Pca2_1 HfO2 (100) slab in vacuum (8 cation layers), polar axis c, bare by r²SCAN+rVV10 (remark: not checked against measurements) -> mean d(M–O_2c) at the surface 2.01 Å, ⟨q_Bader⟩ of surface O_2c -1.27 e, mean d(M–O_3c) at the surface 2.07 Å, ⟨q_Bader⟩ of surface O_3c -1.30 e, mean d(M–O_4c) at the surface 2.22 Å, ⟨q_Bader⟩ of surface O_4c -1.34 e
Pca2_1 ZrO2 (011) slab in vacuum (7 cation layers), polar axis c, bare by r²SCAN+rVV10 (remark: not checked against measurements; it may have no barrier to the lower form; only metastable) -> average bond length of 2-fold coordinated O at the negative polar surface 2.01 Å, Bader charge averaged over O atoms bound to 2 cations on the face with negative polarization charge -1.25 e, average bond length of 3-fold coordinated O at the negative polar surface 2.13 Å, Bader charge averaged over O atoms bound to 3 cations on the face with negative polarization charge -1.32 e